First-principles data

r2SCAN meta-GGA predicts that KNa2(BF4)F2 [I-4m2] has an optical permittivity ε_opt of 1.81.
DFT-LDA gives SnO2 (tin(IV) oxide) [C2/m, #12] an optical permittivity ε_opt of 4.30, a lowest Γ-point optical vibrational wavenumber of 103 1/cm, a highest optical phonon frequency for q → 0 including the nonanalytic term of 754 1/cm and a summed width of the hyperbolic frequency windows of 419 1/cm. In the lab, SnO2 (rutile, P42/mnm) shows an electronic permittivity of 3.92 (low temperature).
r2SCAN meta-GGA predicts that SrLa2Ta2N6 [I4/mmm, #139] has an optical permittivity ε_opt of 9.15, a lowest optical phonon frequency of 65 1/cm, a highest optical phonon frequency for q → 0 including the nonanalytic term of 843 1/cm, a highest principal index of refraction of 3.19 and a maximum principal value of the tantalum Born effective charge tensor of 8.84 e.
r2SCAN meta-GGA gives BaSnP2Se6 [P2_1, #4] an optical permittivity ε_opt of 7.12.
r2SCAN meta-GGA gives SnF2 (tin difluoride) [Fdd2, #43] an optical permittivity ε_opt of 3.08, a lowest Γ-point optical vibrational wavenumber of 79 1/cm, a highest optical phonon frequency for q → 0 including the nonanalytic term of 455 1/cm and a mean polar phonon frequency of 124 1/cm.
r2SCAN meta-GGA gives anti-K2NiF4-type Ca4Sb2O an optical permittivity ε_opt of 7.71.
r2SCAN meta-GGA gives CsCuZrSe3 [Cmcm, #63] an optical permittivity ε_opt of 8.48.
r2SCAN meta-GGA predicts that In2S3 [Fddd] has an optical permittivity ε_opt of 7.24. Experimentally, In2S3 (I41/amd) has an electronic permittivity of 6.5.
r2SCAN meta-GGA predicts that ThCN [C2/m, #12] has an optical permittivity ε_opt of 6.61.
r2SCAN meta-GGA gives MgZrF6 (magnesium fluorozirconate) [R-3, #148] an optical permittivity ε_opt of 2.00, a lowest optical phonon frequency of 54 1/cm, a highest optical phonon frequency for q → 0 including the nonanalytic term of 662 1/cm and a reciprocal effective permittivity for polarons (1/ε∞ − 1/ε0) of 0.321.
r2SCAN meta-GGA gives K2Pb2O3 [R-3m, #166] an optical permittivity ε_opt of 4.46, a lowest optical phonon frequency of -116 1/cm and a highest optical phonon frequency for q → 0 including the nonanalytic term of 695 1/cm.
HSE06 hybrid DFT gives LiSCN (lithium sulfocyanate) [R3m, #160] an optical permittivity ε_opt of 3.00, a lowest Γ-point optical vibrational wavenumber of -113 1/cm and a highest optical phonon frequency for q → 0 including the nonanalytic term of 2196 1/cm.